Simulation summary

Task: estimate the r²SCAN-D4//PBE0-D3(BJ) result for the gas-phase reaction Ti(NMe2)4 + NH3 → Ti(NH2)(NMe2)3 + HNMe2 (remark: not checked against measurements).
Answer: ΔrH(298 K) 13.7 kJ mol⁻¹

Task: estimate the ωB97M(2)//PBE0-D3(BJ) result for the gas-phase reaction Al(CH2CHCH2)I2 → AlI2 + CH2CHCH2 (remark: not checked against measurements).
Answer: heat of reaction, ΔH, at 298 K 270.4 kJ mol⁻¹

Task: estimate the r²SCAN-D4//ωB97X-D3(BJ) result for the gas-phase reaction Al(CH3CH(CH3)O)(CH3)2 + Si(NH2)4 → Al(NHSi(NH2)3)(CH3CH(CH3)O)(CH3) + CH4 (second reactant: a molecular model of an amino group; surface modeled: silicon nitride) (remark: not checked against measurements; the new group bends back onto the metal, which a surface may not allow).
Answer: reaction enthalpy ΔHr (298 K) -161.6 kJ mol⁻¹

Task: estimate the CCSD(T)//PBE0-D3(BJ) result for the gas-phase reaction TaCl4(NEtMe) → TaCl4(NHMe) + C2H4 (remark: not checked against measurements).
Answer: ΔrH(298 K) 83.2 kJ mol⁻¹

Q: What does PBE0-D3(BJ)//ωB97X-D3(BJ) give for the gas-phase protolysis Ir(EtCp)(cod) + CH3OH → Ir(CH3O)(cod) + EtCpH (EtCpH: 1-ethylcyclopentadiene, cod: 1,5-cyclooctadiene) (remark: the same calculation in ωB97M-V missed its lab check on transition metals' reaction enthalpies)?
A: The reaction enthalpy ΔHr (298 K) is 190.8 kJ mol⁻¹.

Task: estimate the CCSD(T)//ωB97X-D3(BJ) result for RhCl(CO)2 + SiH4 → Rh(SiH3)(CO)2 + HCl (silylation, gas phase) (remark: not checked against measurements).
Answer: reaction enthalpy ΔHr (298 K) 24.4 kJ mol⁻¹

Task: estimate the ωB97M(2)//PBE0-D3(BJ) result for the gas-phase reaction Al(CH3CH(CH2)CH3)F2 → Al(CH3CH(CH2)CH3)F + F (remark: not checked against measurements).
Answer: heat of reaction, ΔH, at 298 K 656.4 kJ mol⁻¹

Q: What does r²SCAN-D4//PBE0-D3(BJ) give for the gas-phase reaction Ge(OiPr)2 → GeH(OiPr) + Me2CO (remark: not checked against measurements)?
A: The ΔrH(298 K) is 159.1 kJ mol⁻¹.